compound	case	theory	remark	Q_Bader of Hf (ground state) [e]	Bader charge of Hf with the core hole (hole charge included) [e]
surface-fluorinated (-111)-oriented monoclinic HfO2 (fluorine areal density 18.3 nm⁻²)	surface Hf atom (bonded to 4 F and 4 O; 2.3 Å below the adsorbate-free surface's top heavy atom) beside intact adsorbed H2O2, adsorbate coverage of 0.76 per nm²	r²SCAN on r²SCAN+rVV10 geometries	the surface is metastable, as it has a lower form; a bond of the surface opens	2.74	2.93